First-principles data

crystal & space group & system & theory & remark & result & experiment \\
\hline
W3Pt6CoCu2 & Cmmm & - & vdW-DF-cx+SOC & - & total magnetic moment per atom 0.19 μB per atom & - \\
CuPt$_{4}$ & I4/m & -1.6% biaxial strain in the (001) plane & PET-MAD-S 1.6 (machine-learned potential) & without LO-TO splitting & top zone-centre optical mode 188 cm-1 & - \\
cubic BaF$_{2}$ & - & - & PBE0 & - & calculated band gap E$_{g}$ 9.64 eV & band gap = 11.0 eV (cubic fluorite) \\
Ge$_{4}$S$_{2}$SeTe & C2/m & - & HSE06 & doubtful & CBM effective mass 0.13 m_e & - \\
L21-TiNi$_{2}$Al & - & - & GGA-PBEsol & without LO-TO splitting & top zone-centre optical mode 328 cm-1 & - \\
In3AlSb2As2 & R3m & +1.2% biaxial strain in the (0001) plane & GGA-PBEsol & - & DOS near E$_{F}$ (about ±0.2 eV) 0.041 states/eV per atom; ΔE vs. the undeformed cell 2.647 meV per atom; mean in-plane stress (negative in compression) 1.163 GPa & - \\
Ba$_{3}$LaO$_{4}$ & C2/m & -1.5% biaxial strain in the (001) plane & HSE06 & - & DOS near E$_{F}$ (about ±0.2 eV) 0.211 states/eV per atom; ΔE vs. the undeformed cell 4.501 meV per atom; mean in-plane stress (negative in compression) -2.531 GPa & - \\
Hf$_{2}$InB$_{2}$ & Cmmm & - & HSE06 & without LO-TO splitting & top zone-centre optical mode 969 cm-1 & - \\